(11-3)-oriented Cd2Rb2O3 surface [No. 14] | r²SCAN | surface energy 0.51 J/m²
(111)-oriented HfSi surface [No. 63] | r²SCAN | surface energy 1.60 J/m²
(101)-oriented GeTe2 surface [No. 122] | r2SCAN+rVV10 | surface energy 0.33 J/m²
(100)-oriented Zr3Si surface [No. 86] | r2SCAN+rVV10 | surface energy 2.16 J/m²
(011)-oriented SiCCl3F3 surface [No. 14] | r²SCAN | surface energy 0.03 J/m²
(210)-oriented SnSb4Se8 surface [No. 216] | r2SCAN+rVV10 | surface energy 0.25 J/m²
(131)-oriented La6As5Se surface [No. 12] | r²SCAN | surface energy 0.64 J/m²
NbAl2 [P63/mmc], (10-11) surface | r²SCAN | surface energy 1.64 J/m²
Ag3Sn2Si3P6 [I-43m], (110) surface | r²SCAN (remark: may be polar) | surface energy 0.84 J/m²
Sc2Nb3Si3 [Amm2], (011) surface | r2SCAN+rVV10 | surface energy 2.33 J/m²
(20-1)-oriented TaSn7Pb8Te16 surface [No. 8] | r2SCAN+rVV10 (remark: perhaps lowered by a distortion) | surface energy 0.35 J/m²
(211)-oriented Sn4Ni3La3 surface [No. 220], without spin polarization | r²SCAN | surface energy 0.96 J/m²
(10-2)-oriented Hf3C2O surface [No. 12] | GGA-PBEsol | surface energy 1.91 J/m²
(101)-oriented Fe4Mn surface [No. 69] | r²SCAN | surface energy 2.12 J/m²
(10-13)-oriented Tc3Th5 surface [No. 193] | GGA-PBEsol | surface energy 1.26 J/m²
(101)-oriented CuZr2Mg surface [No. 99] | r²SCAN | surface energy 1.69 J/m²
(101)-oriented MnP-type SnPd surface | r²SCAN | surface energy 1.05 J/m²
SrHf2N3 [P-3m1], (10-12) surface | r²SCAN | surface energy 1.18 J/m²
(21-31)-oriented RuMg3O6 surface [No. 148] | r²SCAN | surface energy 1.02 J/m²
CsLa2CuSe4 [Cmcm], (001) surface | r2SCAN+rVV10 | surface energy 0.52 J/m²
Hf3Se [Cmcm], (010) surface | r2SCAN+rVV10 | surface energy 1.63 J/m²
(0001)-oriented MgB surface [No. 166] | r2SCAN+rVV10 | surface energy 1.06 J/m²
(11-1)-oriented In2CuAgTe2Se2 surface [No. 5] | r2SCAN+rVV10 | surface energy 0.45 J/m²
(311)-oriented WTaB surface [No. 69] | r²SCAN | surface energy 3.34 J/m²
(100)-oriented ZnNi6Fe3 surface [No. 11] | r²SCAN | surface energy 2.20 J/m²
(130)-oriented CuYBaS3 surface [No. 63] | r²SCAN | surface energy 0.50 J/m²
(100)-oriented eta-carbide Co2W4C surface | r²SCAN | surface energy 3.71 J/m²
(331)-oriented ordered ZnSe0.75S0.25 surface [No. 215] | r²SCAN | surface energy 0.60 J/m²
(11-20)-oriented Au7CaSr12 surface [No. 148] | r²SCAN | surface energy 0.47 J/m²
Zr2V3Si4 [P21/c], (102) surface | r²SCAN | surface energy 2.37 J/m²
(21-34)-oriented SnInTe2 surface [No. 166] | r2SCAN+rVV10 | surface energy 0.41 J/m²
(100)-oriented GaRh3Mg3 surface [No. 65] | LDA | surface energy 1.60 J/m²